DFT results

PET-MAD gives a (0001) slab of Li2Sr3Ni3P2 in R-3m, no. 166 an energy of the N2 dissociation transition state, optimised and evaluated with a machine-learned interatomic potential of 3.24 eV, an adsorption energy of intact N2 from a machine-learned potential, with geometries optimized by the same potential of -0.38 eV and a machine-learned force field (MLFF) energy of side-by-side N2 dissociation products at MLFF-optimized geometries of 2.18 eV.
PET-MAD gives a (210) slab of o-MoRuP an energy of the N2 dissociation transition state, optimised and evaluated with a machine-learned interatomic potential of 1.74 eV, an adsorption energy of intact N2 from a machine-learned potential, with geometries optimized by the same potential of -0.63 eV and a machine-learned force field (MLFF) energy of side-by-side N2 dissociation products at MLFF-optimized geometries of 0.90 eV.